First-principles data

* cubic Cu2 P1 (Fm$\bar{3}$m, no. 225): TM density of states within about 0.2 eV of the Fermi energy 0.396 states/eV per atom, average electron speed at the Fermi level 7.665 10⁵ m/s
* tetragonal Pt8 Te1 (I4/mmm, no. 139), (001) slab, 7.9 Å film: mBEEF density of states within about 0.2 eV of the Fermi energy 1.111 states/eV per atom
* rhombohedral Cu1 Si1 Sr2 (R3m, no. 160), (11$\bar{2}$0) slab, 6.2 Å film: r2SCAN+SOC density of states within about 0.2 eV of the Fermi energy 0.488 states/eV per atom
* tetragonal Mo1 Ru2 Si1 (P4/mmm, no. 123), (110) slab, 4.0 Å film: r2SCAN+SOC density of states within about 0.2 eV of the Fermi energy 1.058 states/eV per atom
* trigonal Co1 Cu1 Sn2 (P$\bar{3}$m1, no. 164): GGA-PBEsol density of states within about 0.2 eV of the Fermi energy 0.623 states/eV per atom, average electron speed at the Fermi level 5.716 10⁵ m/s
* trigonal Au2 Ga2 Mg1 Sr1 (P$\bar{3}$m1, no. 164), (10$\bar{1}$0) slab, 3.9 Å film: GGA-PBEsol (remark: doubtful) density of states within about 0.2 eV of the Fermi energy 0.720 states/eV per atom
* hexagonal Te2 Ti1 (P6$_{3}$mc, no. 186), 2D form, 2 layers: r2SCAN+D3(BJ) density of states within about 0.2 eV of the Fermi energy 0.414 states/eV per atom
* orthorhombic Dy1 In2 Ni1 (Cmcm, no. 63): r²SCAN density of states within about 0.2 eV of the Fermi energy 1.011 states/eV per atom, spin polarisation of the electronic states near the Fermi level -59.60 %, maximum spin magnetic moment on a single atom 4.696 Bohr magnetons
* orthorhombic Ag2 In1 Mg8 (Imm2, no. 44), (010) slab, 21.3 Å film: v2-sregTM density of states within about 0.2 eV of the Fermi energy 0.373 states/eV per atom
* tetragonal Al1 Mg2 Rh2 (P4/mbm, no. 127), (100) slab, 12.6 Å film: DFT-LDA density of states within about 0.2 eV of the Fermi energy 0.430 states/eV per atom
* tetragonal Pd1 Zn3 (I4/mmm, no. 139), (100) slab, 7.5 Å film: optB88-vdW density of states within about 0.2 eV of the Fermi energy 0.349 states/eV per atom
* tetragonal Ag1 Ir2 Mg3 (P4/mmm, no. 123), (110) slab, 11.2 Å film: MS-PBEl (remark: doubtful) density of states within about 0.2 eV of the Fermi energy 0.451 states/eV per atom
* Pr2NBi (P4/nmm): r²SCAN density of states within about 0.2 eV of the Fermi energy 1.591 states/eV per atom, spin polarisation of the electronic states near the Fermi level 98.28 %, maximum spin magnetic moment on a single atom 1.969 Bohr magnetons
* Au2Zn3 (Fdd2), (100) surface, 4.6 Å film: SG4 density of states within about 0.2 eV of the Fermi energy 0.378 states/eV per atom
* tetragonal Au3 Pd4 Ti4 (I4/mmm, no. 139), (101) slab, 9.9 Å film: DFT-LDA density of states within about 0.2 eV of the Fermi energy 1.094 states/eV per atom
* tetragonal Ag1 In8 (I4/mmm, no. 139), (100) slab, 19.6 Å film: DFT-LDA density of states within about 0.2 eV of the Fermi energy 0.415 states/eV per atom